Task: estimate the HSE06 hybrid DFT result for ordered Zn0.25Cd0.75O (P-43m, No. 215) (remark: doubtful: it includes the strain energy of another functional's geometry).
Answer: energy of mixing from ZnO and CdO in the F-43m structure 16.89 meV/atom

Q: What does PBEsol+D3(BJ) give for a fluorite-type Al2Cu(1 1 0) slab (Fm-3m, No. 225) (slab thickness = 4.0 Å) (remark: doubtful: the k-mesh, or the interpolation on it, may be too coarse)?
A: The density of states within about 0.2 eV of the Fermi level is 0.426 states/eV per atom.

Q: What does PBE+D3(BJ) give for Cl substituting for S in Mo2SSe3 (P3m1) (1 in 4)?
A: The computed widest gap near the Fermi level is 0.535 eV and the computed gap between filled and empty levels is 0.000 eV.

Task: estimate the GGA-PBE result for a ZrBeSi(11-20) slab (P6_3/mmc, No. 194) (slab thickness = 7.4 Å) (remark: doubtful: the k-points may have missed a band edge, or a crossing of bands).
Answer: ionization energy 4.5 eV